DFT results

Task: estimate the r²SCAN result for AgCuF₆ (101̄0) in R3̄ (6.1 Å thin film) (remark: doubtful).
Answer: surface energy per unit area 0.71 J m⁻²

Task: estimate the HISS result for Sr₂Cu (1 0 0) in I4/mcm (11.4 Å thin film) (remark: doubtful: it includes the strain energy of another functional's geometry).
Answer: surface energy per unit area 0.36 J m⁻²